DFT results

Calculations on S on N's site in wurtzite AlN (P63mc) (charge +1, no free-carrier scattering, averaged over directions) with HSE06 (partly with r²SCAN force constants) + T-matrix and Boltzmann transport (remark: the same calculation in r2SCAN missed its lab check on dopants that give free carriers; the defect's scattering is probably a little low) yield a critical defect concentration for a 10% drop in κL at 300 K of 8.2e+18 cm⁻³ and a critical defect concentration for a 50% drop in κL at 300 K of 1.5e+20 cm⁻³.